Computed values

r2SCAN with semicore states gives a Ga atom (bonded to 4 O at 1.81 to 1.86 Å) (the highest in coupling of 3 such) in amorphous InGaZnO4 of low density (5.53 g/cm³) (defect-free, quenched sample 1) (remark: such values missed their lab check; a learned potential made the glass) a ⁷¹Ga QCC (C_Q) of 13.9 MHz.